DFT results

With PBEsol on HSE06 geometries, we obtain for the Ca_Ga-Fe_Ga associate in hexagonal gallium mononitride (charge -1, spin 5/2, about Cs symmetry, nucleus: Ga with 4 N at 1.89 to 1.97 Å, 3.29 Å from the atom with the most spin, mean of 2 alike) a quadrupole coupling eQVzz/h of ⁶⁹Ga of -10.9 MHz and a net spin on the atom (in its Voronoi cell) of 0.012 electrons.